| Crystal | Symmetry | System | Functional | Remark | Theoretical Eg [eV] |
|---|---|---|---|---|---|
| ordered W₀.₅Mo₀.₅Te₂ | Cm, monoclinic | nanosheet, 3 layers | rVV10 | - | 0.9 |
| Ge3C | P-6m2 | - | PBE+D3(BJ) | - | 0.0 |
| ScSbSeTe2 | Cm | sheet, 1 layer | DFT-LDA | - | 0.1 |
| HfSSe | P3m1 | sheet, 2 layers | rSCAN | - | 1.0 |
| ordered SnMo₀.₅W₀.₅O₅ | Pm, monoclinic | - | B3LYP | - | 3.0 |
| Pb₃SSeTe (112̄0) | P3m1, trigonal | 4.4 Å film | DFT (PBE) | - | 1.5 |
| Si₂CGe (112̄0) | R3m, rhombohedral | 10.1 Å film | RPBE | - | 0.0 |
| thenardite (Na2SO4) | Fddd | (010) surface, 9.8 Å film | DFT-LDA | - | 4.4 |
| ordered Ca₃Sn₀.₅Ge₀.₅O | Fm3̄m, cubic | - | HSE06 hybrid DFT | - | 0.4 |
| WSeTe | P6₃mc, hexagonal | nanosheet, 2 layers | rev-vdW-DF2 | - | 0.8 |
| ordered MoS₁.₅Te₀.₅ | P2₁/m, monoclinic | nanosheet, 1 layer | HSE06 hybrid DFT | - | 2.1 |
| BiSbTe₃ | R3m, rhombohedral | - | PBE+D3 | doubtful: the gap is so narrow that the bands may be crossed or inverted | 0.1 |